According to HSE06 on r2SCAN+rVV10 geometries, the (10-10) 180° domain boundary of R3c LiTaO3 (the X wall, at -3% biaxial strain across the polar axis) (remark: not checked against measurements; the cell's two walls differ) has a domain-wall motion barrier per unit wall area of 22.6 mJ/m².